DFT results

DD-PBE0 on HSE06 geometries predicts that a H–Zn defect pair (H_i–Zn_Al) in α-Al2O3 (R-3c, no. 167) (charge +2, spin 1, about C1 symmetry, nucleus: Al with 6 O at 1.82 to 2.00 Å, 3.25 Å from the atom with the most spin) has a ²⁷Al quadrupolar coupling constant of -2.67 MHz and a Voronoi atomic spin population ρ of -0.009 electrons.
r²SCAN+rVV10 on r²SCAN geometries gives one impact of a neutral 25 eV Ar atom on hydroxylated monoclinic HfO2(001), with 7.6 bridging OH per nm², after adding 7.6 HF per nm² (incident along the normal, aimed at a point 0.1 Å from the highest Hf atom, on a line that passes 0.70 Å from F at the top and 1.99 Å from H at the top, slab at 0 K) (remark: not checked against measurements; a longer run might end differently; one trajectory, not a mean) a net energy change of the relaxed slab plus any departed species at rest, relative to the pristine slab and the free projectile of 3.36 eV.